crystal & symmetry & system & functional & remark & result \\
\hline
TiGeC$_2$ & P6$_3$mc, #186 & under 6 GPa & GGA-PBE & - & computed bandgap 1.23 eV \\
SnSi$_2$ & Imm2, #44 & [010], [001] shear strain component = +3.38% & r²SCAN & doubtful: the k-points may have missed a band edge, or a crossing of bands & electron effective mass m* 0.23 m0 \\
KBiTe2 & R-3m & +1.6% biaxial strain in the (0001) plane, other dimensions held & r²SCAN & - & static relative permittivity 41.1 \\
InGa2AlO6 & R3 & +2.4% biaxial strain in the (0001) plane, other dimensions held & SevenNet-0 (machine-learned potential) & - & E$_{strain}$ 16.89 meV atom⁻¹; mean in-plane normal stress in the tension-positive convention 10.19 GPa \\
anatase (titanium(IV) oxide) & - & +2% biaxial strain in (001), no Poisson relaxation & GFN1-xTB (tight binding) & - & softest optical mode frequency at q = 0 (negative if unstable) -112.6 cm⁻¹ \\
RuTiSi4 & R-3m & - & GGA-PBE & - & density of states within about 0.2 eV of the Fermi energy 0.381 states/eV per atom \\
MnW & Cmmm, #65 & - & PET-OMat-S (machine-learned potential) & - & volume per atom 13.9 A^3/atom \\
Mg$_4$As$_2$S & P$\bar{6}$m2, #187 & - & PET-OMat-S (machine-learned potential) & - & softest optical mode frequency at q = 0 (negative if unstable) 37.14 cm⁻¹ \\